low-density a-InGaZnO<sub>4</sub> (ρ = 5.24 g/cm³), O atom (neighbours Ga at 1.81 Å (which has 4 O), Zn at 1.89 Å (3 O), In at 2.08 Å (5 O)), quenched structure 4, no defects, broadening of 1 eV, energy axis shifted so the ZnO peak matches experiment
functional: r²SCAN with half a core hole
remark: not checked against measurements; a learned potential made the glass
cross section at the 1st of 2 maxima in the O K-edge NEXAFS spectrum: 1.11 Mb
O K-edge XAS peak cross-section (peak 2 of 2): 1.24 Mb